## Cr3RuRh6 (P21/m)
DFT (r2SCAN) results
net magnetic moment: 0.0 μB/atom

## C20H11NO2 (C2/c)
r2SCAN+rVV10 results
energy above hull: 202 meV/atom
cohesive energy: 5.67 eV/atom
density: 1.57 g/cm³